β-trisilicon tetranitride, Au interstitial (Au(i)), charge 0, spin 1/2, about C3h symmetry, nucleus: Si with 4 N at 1.72 to 1.75 Å, 3.09 Å from the atom with the most spin, mean of 6 alike
functional: r2SCAN on HSE06 geometries
remark: the isotropic part lacks core polarization
Fermi-contact hyperfine coupling a for silicon-29: -0.70 MHz
anisotropic ²⁹Si hyperfine constant b (A∥ = a + 2b): -0.56 MHz

HfO2 (Pca21), C on O's site, charge +1, spin 1/2, on the O site with 4 Hf at a mean 2.18 Å, about C1 symmetry, nucleus: O with 1 C at 1.44 Å and 4 Hf at 2.13 to 2.74 Å, 1.44 Å from the atom with the most spin
functional: DD-PBE0 on HSE06 geometries
remark: the electron may be partly the host's own
isotropic hyperfine parameter a for ¹⁷O: -10.9 MHz
electron–nuclear dipolar coupling constant T for ¹⁷O (A∥ = A_iso + 2T): -18.2 MHz
electric quadrupole interaction constant eQV_zz/h of O-17: -7.93 MHz
spin-up minus spin-down electron count in the atom's Voronoi cell: 0.102 electrons